Calculated properties

| Crystal | Space group | Case | Method | Remark | Substitution energy E_sub [eV] |
|---|---|---|---|---|---|
| Pt3AuSb8 | R-3 | Sn substituting for Sb (next to 1 Au, 2 Pt and 1 Sb), 1 in 16 | MACE-MPA-0 (machine-learned potential) | - | -0.02 |
| cubic Rh2CuSi | Fm-3m, cubic | substitutional Ni impurity at the Cu site, 1/8 substitution | PBEsol | - | 0.31 |
| orthorhombic Ba2AgZn3Sb4 | C222, orthorhombic | substitutional Sn impurity at the Sb site (site 1 of 3), 1/12 substitution | HSE06 | - | 0.22 |
| Fe2Co3Ni3 | P-4m2 | Cu substituting for Fe (next to 8 Co and 4 Ni), 1 in 8 | PET-OMat-S (machine-learned potential) | - | 0.63 |
| wolframite-type ZnMoO4 | - | substitutional Hg impurity at the Zn site, 1/4 substitution | AM05 | doubtful: it includes the strain energy of another functional's geometry | 2.79 |
| tetragonal Pd2AgSn | P4/mmm, tetragonal | substitutional Pt impurity at the Pd site (next to 8 Pd and 4 Sn), 1/16 substitution | PBEsol | - | 0.15 |
| monoclinic In2GaSb3 | P21, monoclinic | substitutional Cd impurity at the Ga site, 1/4 substitution | LDA | doubtful: it includes the strain energy of another functional's geometry | 0.56 |
| cubic Zr3Au2Al | Fd-3m, cubic | substitutional Ti impurity at the Zr site, 1/12 substitution | PBEsol | - | 0.39 |
| A15 V3Ge | Pm-3n | In substituting for V, 1 in 24 | MACE-MPA-0 (machine-learned potential) | - | 1.87 |
| AgNCO | P21/m | Se substituting for N, 1 in 12 | optB88-vdW | doubtful: it includes the strain energy of another functional's geometry | 2.91 |
| trigonal VSi2 | P3212, trigonal | substitutional Pb impurity at the vanadium site, 1/9 substitution | r²SCAN+SOC | doubtful: it includes the strain energy of another functional's geometry | 7.49 |
| tetragonal YZnNiGe2 | I-4m2, tetragonal | substitutional Zr impurity at the Y site, 1/5 substitution | MACE-MPA-0 (machine-learned potential) | - | 1.13 |